3R-MoS₂ in R3m, #160
functional: G0W0@r2SCAN (with r2SCAN's spin-orbit coupling added)
computed G0W0+SOC direct band gap: 2.02 eV
computed energy of the minimum direct gap above E_g in G₀W₀ with SO coupling: 0.65 eV